Task: estimate the hybrid DFT (HSE06) result for interstitial silicon neighboring a substitutional bismuth impurity (Si$_{\mathrm{i}}$–Bi$_{\mathrm{Si}}$) in diamond cubic Si (charge 0, spin 1/2, about Cs symmetry, nucleus: Si with 3 Si at 2.29 to 2.34 Å and 1 Bi at 2.53 Å, part of the defect, 2.53 Å from the atom with the most spin) (remark: the isotropic part lacks core polarization).
Answer: isotropic ²⁹Si hyperfine coupling a 7.81 MHz and axial ²⁹Si hyperfine coupling b (A∥ = a + 2b) -1.29 MHz

Q: What does transition-state theory on HSE06-D3(BJ)//r²SCAN+rVV10 give for the reaction O-H* + WF6 → O-WF5* + HF (first ligand exchange) on GaAs(110) with full OH coverage of the surface Ga sites and full H coverage of the surface As sites (one per site) (periodic surface cell, 1.35 nm²) (remark: r2SCAN+rVV10 missed its lab check on barriers)?
A: The log10 of the rate of crossing the barrier in s⁻¹ (from the gas at 1 Torr, per free site, 200 °C) is 1.0, the log10 of the rate of crossing the barrier in s⁻¹ (from the gas at 1 Torr, per free site, 300 °C) is 0.9, the log10 of the rate of crossing the barrier in s⁻¹ (from the gas at 1 Torr, per free site, 400 °C) is 0.8, the log10 of the rate constant of crossing the barrier in s⁻¹ (from the adsorbed state, 100 °C) is 1.0, the log10 of the rate constant of crossing the barrier in s⁻¹ (from the adsorbed state, 200 °C) is 3.6 and the log10 of the rate constant of crossing the barrier in s⁻¹ (from the adsorbed state, 300 °C) is 5.3.

Task: estimate the harmonic transition-state theory on rev-vdW-DF2 result for Hf(NH)Cl$_2$(ads) → HfNCl$_2$(ads) + H(ads) on HfN(100) with mixed Hf/N termination (remark: this method missed its lab check on barriers; the barrier may be too low, as DFT didn't follow the whole path).
Answer: log10 of the forward rate constant in s⁻¹ (200 °C) 3.5, log10 of the forward rate constant in s⁻¹ (300 °C) 5.1, log10 of the forward rate constant in s⁻¹ (400 °C) 6.2 and log10 of the backward rate constant in s⁻¹ (300 °C, per site at unit coverages) 4.4

Q: What does RPBE give for Ge at the coincidence-site-lattice interface Ru(0001)/β-Si$_3$N$_4$(0001) (one solute per 1.58 nm² of interface, lattice-matched at 25:3 surface cells with a 30° twist, mismatch strain of 2.6% and 2.6% taken up by Si$_3$N$_4$) (remark: not checked against measurements; an idealized interface, with no sites tried inside the Si3N4)?
A: The segregation energy from a substitutional site in bulk Ru (negative if bound) (most stable site) is -1.24 eV.

Task: estimate the LDA on r²SCAN+rVV10 geometries result for an IrAl(001)/KNbO$_3$(001)/IrAl(001) capacitor (P4mm film, Ir-terminated electrodes) under short-circuit boundary conditions (16 cation planes thick, ending in NbO2 below and KO above, CsCl-type IrAl strained to fit the film, abrupt single-domain model, polarized toward the top interface, reached by spontaneous reversal from the opposite polarity) (remark: not checked against measurements; the electrode is strained by up to 6.1%; sensitive to the k-mesh; carriers spilled into the film in r2SCAN+rVV10, so barriers and fields reflect a pinned band edge, not the interface).
Answer: out-of-plane electric field in the film (negative if it opposes the polarization) -1.1 MV/cm

Task: estimate the HISS result for N on C's site with added H near the interface of nitrided SiO2 on the polar faces of 4H-SiC (1.4 Å into the 4H-SiC from interface 1, the Si face, (0001), of 4H-SiC against nitrided SiO2) (remark: one site in one model; the same calculation in HSE06 missed its lab check).
Answer: transition level above valence band of 4H-SiC (0/-1) 3.57 eV

Task: estimate the DD-r²SCAN result for a vacant oxygen site neighboring fluorine on the oxygen site (VO–FO) in low quartz (SiO$_2$) (spin state with total moment 0 μB for defect charge +3 and 1 μB for defect charge +2, metastable form of the defect at charge +3) (remark: one charge is never the lowest (negative U); the pair isn't bound at some charges; an unsure charge correction; one vibration describes it poorly; such values missed their lab check).
Answer: Huang Rhys factor (charge +3, from the geometry of charge +2) 90, effective phonon energy (charge +3, along the +3/+2 configuration coordinate) 26 meV, Huang Rhys factor (charge +2, from the geometry of charge +3) 84 and effective phonon energy (charge +2, along the +3/+2 configuration coordinate) 38 meV

Q: What does optB88-vdW//rev-vdW-DF2 give for the reaction Ir(MeCp)(cod)* → Ir(cyclo[CCH2CH2CHCHCH2CH2CH])(MeCp)* + H* on Ir(111) precovered with 3.7 NH per nm² (1.61 nm² cell, cod: 1,5-cyclooctadiene) (remark: the same calculation in rev-vdW-DF2 missed its lab check on clean surfaces' barriers; the layer has a lower arrangement that the search missed; the search may have missed a lower arrangement of the layer; any barrier to entering the layer is left out)?
A: The energy of the transition state relative to the gas-phase reactant is -0.12 eV.

Q: What does r²SCAN+rVV10//rev-vdW-DF2 give for the reaction HCl* → Cl* + H* on Al/Rh-terminated RhAl(110) precovered with 8.9 O per nm² (1.01 nm² cell) (remark: the same calculation in rev-vdW-DF2 missed its lab check on clean surfaces' barriers; the surface itself rearranges; an adsorbed state may be short-lived; only a state on top of the layer, and a chemisorbed one may have been missed; the saddle has no imaginary mode on a rigid slab; may include a further rebuilding of the surface; the top lies below the separated reactants or products)?
A: The activation barrier from the adsorbed reactant is -0.07 eV.

Q: What does LAK with a full core hole on r²SCAN geometries give for an O atom (neighbours Ga at 1.84 Å (which has 4 O), Ga at 1.88 Å (4 O), Zn at 1.95 Å (4 O)) in amorphous In-Ga-Zn oxide (In:Ga:Zn = 1:1:2) (defect-free, quenched sample 7, 1 eV broadening, energy scale calibrated to ZnO's measured peak) (remark: not checked against measurements; a learned potential made the glass)?
A: The peak cross-section of the O K-edge absorption (1st of 2 peaks) is 1.15 Mb and the peak cross-section of the O K-edge absorption (2nd of 2 peaks) is 0.56 Mb.

Task: estimate the ωB97M-V//ωB97X-D3(BJ) result for the gas-phase protolysis Al(CH3)Cl2 + HCl → AlCl3 + CH4.
Answer: reaction enthalpy at 298 K -137.2 kJ/mol, Gibbs energy of reaction at 100 °C and 1 bar -128.6 kJ/mol, Gibbs energy of reaction at 200 °C and 1 bar -126.3 kJ/mol, Gibbs energy of reaction at 300 °C and 1 bar -123.9 kJ/mol and Gibbs energy of reaction at 400 °C and 1 bar -121.4 kJ/mol

Q: What does DFT (PBEsol) give for randomly distributed substitutional Cr on Mo sites in Mo [No. 229] (6.0 per 100 host sites, ferromagnetic initial configuration)?
A: The mean size of an atom's magnetic moment is 0.00 μB and the largest size of an atom's magnetic moment is 0.01 μB.

Task: estimate the hybrid DFT (HSE06) result for copper on the magnesium site (CuMg) in periclase (MgO) (spin magnetic moments of 2 and 1 μB in charge states +1 and 0, respectively) (remark: such values missed their lab check).
Answer: relaxation energy (charge +1, from the geometry of charge 0) 1.12 eV, Huang Rhys factor (charge +1, from the geometry of charge 0) 16, effective phonon energy (charge +1, along the +1/0 configuration coordinate) 60 meV, relaxation energy (charge 0, from the geometry of charge +1) 1.24 eV, Huang Rhys factor (charge 0, from the geometry of charge +1) 18 and effective phonon energy (charge 0, along the +1/0 configuration coordinate) 64 meV

Q: What does DFT (r2SCAN) give for nitrogen on the carbon site neighboring beryllium on the silicon site (NC–BeSi) in 4H-SiC [No. 186] (4H polytype, charge -1, on the Si site with 4 C at 1.89 to 1.90 Å and the C site with 4 Si at 1.88 to 1.90 Å, atom: Be with 3 C at 1.85 to 1.86 Å and 1 N at 2.09 Å, part of the defect)?
A: The Bader charge of Be (ground state) is 1.64 e.

Q: What does r²SCAN with semicore states give for an O atom (bonded to 2 In and 1 Ga at 1.91 to 2.15 Å) (the lower in coupling of 2 such) in amorphous indium gallium oxide with an atomic In:Ga ratio of 1:2 (defect-free, melt-quenched sample 3) (remark: such values missed their lab check; a learned potential made the glass)?
A: The quadrupole coupling C_Q of ¹⁷O is -2.78 MHz.

Task: estimate the r²SCAN+rVV10 result for a cluster of 4 Pd atoms on bare CoSi$_2$(111) ending in Si-Co-Si (most stable of the structures adsorbed flat).
Answer: shortest Pd-Pd distance within the cluster 2.86 Å, shortest distance to a surface Si atom 2.38 Å, net Bader charge on the cluster -1.56 e, net Hirshfeld spin moment on the cluster 0.0 μB and adhesion energy against the free cluster frozen in this shape (positive if bound) 16.24 eV